Calculated properties

Within GGA-PBE, a (112̄0)-oriented surface of HfMoN₂ (hafnium molybdenum nitride) (space group P6̄m2) (7.2 Å slab) (remark: doubtful: it includes the strain energy of another functional's geometry) is found to have a surface energy per unit area of 1.12 J/m2.
L12 Zn₃Nb(111) (9.1 Å slab) was studied in GGA-PBEsol (remark: doubtful: it includes the strain energy of another functional's geometry), where its surface energy per unit area equals 2.07 J/m2.
Ni₂YB₂C(100) (space group I4/mmm) (5.3 Å slab) was studied in r²SCAN (remark: doubtful: it includes the strain energy of another functional's geometry), where its surface energy per unit area equals 2.36 J/m2.
Within PET-OMat-S (machine-learned potential), Pb₄GeSeTe₄(112̄0) (space group R3m) (6.6 Å slab) is found to have a surface energy per unit area of 0.33 J/m2.
AlB₂N₂P(100) (space group Imm2) (3.8 Å slab) was studied in r²SCAN (remark: doubtful: it includes the strain energy of another functional's geometry), where its surface energy per unit area equals 2.27 J/m2.
A (100)-oriented surface of LiGaS₂ (lithium gallium sulfide) (space group Pmn2₁) (17.1 Å slab) was studied in GGA-PBEsol, where its surface energy per unit area equals 0.39 J/m2.
Within GGA-PBE, a (110)-oriented surface of AuIn₂ intermetallic (space group Fm3̄m) (9.5 Å slab) is found to have a surface energy per unit area of 0.51 J/m2.
A (101)-oriented surface of Zr₂Si (zirconium silicide) (space group I4/mcm) (6.2 Å slab) was studied in MACE-MPA-0 (machine-learned potential), where its surface energy per unit area equals 1.85 J/m2.
Al₄InP₃As₂(010) (space group Cm) (6.0 Å slab) was studied in PET-OMat-S (machine-learned potential), where its surface energy per unit area equals 0.76 J/m2.
Within GGA-PBE, a (010)-oriented surface of W₅Mo intermetallic (space group Cmmm) (9.0 Å slab) is found to have a surface energy per unit area of 3.16 J/m2.
Within SCAN, wurtzite AlN(101̄0) (space group P6₃mc) (8.1 Å slab) (remark: doubtful: it includes the strain energy of another functional's geometry) is found to have a surface energy per unit area of 2.41 J/m2.
The (100) surface of VCoAg (space group Imm2) (4.5 Å film) was studied in GGA-PBE (remark: doubtful), where its surface energy per unit area equals 1.79 J/m2.
Within GGA-PBEsol, the (010) surface of HfTa2C3 (space group Immm) (9.0 Å film) is found to have a surface energy per unit area of 1.79 J/m2.
Within optB86b-vdW, B2 AlNi(110) (10.2 Å slab) (remark: doubtful: it includes the strain energy of another functional's geometry) is found to have a surface energy per unit area of 1.87 J/m2.
Within MACE-MPA-0 (machine-learned potential), alpha-quartz GeO₂(0001) (9.5 Å slab) is found to have a surface energy per unit area of 0.49 J/m2.
Within PBE+D3(BJ), a (001)-oriented surface of cuprostibite (Cu₂Sb) (12.3 Å slab) (remark: doubtful: it includes the strain energy of another functional's geometry) is found to have a surface energy per unit area of 1.00 J/m2.
Within GGA-PBE, monoclinic AlGaO₃(001) (16.8 Å slab) is found to have a surface energy per unit area of 1.94 J/m2.
β-Ge₃N₄(0001) (space group P6₃/m) (4.7 Å slab) was studied in GGA-PBE, where its surface energy per unit area equals 2.00 J/m2.
Within GGA-PBE, a (112̄0)-oriented surface of ScAlN₂ (scandium aluminum nitride) (space group R3̄m) (9.2 Å slab) is found to have a surface energy per unit area of 2.50 J/m2.
A (110)-oriented surface of NbP (niobium phosphide) (space group I4₁md) (5.9 Å slab) was studied in GGA-PBE (remark: doubtful: it includes the strain energy of another functional's geometry), where its surface energy per unit area equals 2.12 J/m2.
A (010)-oriented surface of NbW₂ intermetallic (space group Fmmm) (9.1 Å slab) was studied in LDA (remark: doubtful: it includes the strain energy of another functional's geometry), where its surface energy per unit area equals 3.32 J/m2.
Within GGA-PBE, a (110)-oriented surface of MgCdO₂ (magnesium cadmium oxide) (space group P4/mmm) (4.6 Å slab) is found to have a surface energy per unit area of 0.54 J/m2.
A (110)-oriented surface of niningerite (MgS) (9.2 Å slab) was studied in r2SCAN+D3(BJ) (remark: doubtful: it includes the strain energy of another functional's geometry), where its surface energy per unit area equals 1.28 J/m2.
A (112̄0)-oriented surface of InAlSb₂ (indium aluminum antimonide) (space group R3m) (11.2 Å slab) was studied in MS2 (remark: doubtful: it includes the strain energy of another functional's geometry), where its surface energy per unit area equals 0.55 J/m2.
Within GGA-PBEsol, a (001)-oriented surface of Sr₂PdO₃ (strontium palladium oxide) (space group Immm) (19.1 Å slab) is found to have a surface energy per unit area of 0.67 J/m2.
Within SevenNet-0 (machine-learned potential), a (110)-oriented surface of MgZnO₂ (magnesium zinc oxide) (space group P4/mmm) (12.6 Å slab) is found to have a surface energy per unit area of 0.71 J/m2.
A (010)-oriented surface of Au₃In₂Sb (gold indium antimonide) (space group C2/m) (7.9 Å slab) was studied in MACE-MPA-0 (machine-learned potential), where its surface energy per unit area equals 0.25 J/m2.
Within GGA-PBEsol, anti-ThCr2Si2-type BiGd₂O₂(101) (11.2 Å slab) is found to have a surface energy per unit area of 0.92 J/m2.
A (001)-oriented surface of bromargyrite (AgBr) (8.8 Å slab) was studied in GGA-PBE, where its surface energy per unit area equals 0.12 J/m2.
anti-NiAs-type NbN(112̄0) (8.9 Å slab) was studied in GGA-PBE, where its surface energy per unit area equals 2.51 J/m2.
Within GGA-PBE, the (100) surface of InAg3 (space group I4/mmm) (6.3 Å film) is found to have a surface energy per unit area of 0.75 J/m2.
beta-Si₃N₄(0001) (7.3 Å slab) was studied in PBE+D3(BJ) (remark: doubtful: it includes the strain energy of another functional's geometry), where its surface energy per unit area equals 3.17 J/m2. Experimentally, Si3N4 (phase not stated) has a mean surface energy of 1.8 J/m² (clean powder surface).